Simulation summary

PtWO4 (space group Cmmm), (100) surface; r2SCAN+U; γ_surf: 0.03 J/m^2